At the HSE level, the Sn(Ga) defect in tetragonal GaCd2AgTe4 (I-42m, tetragonal) (site fraction 1/4) shows an energy of substitution of 1.34 eV.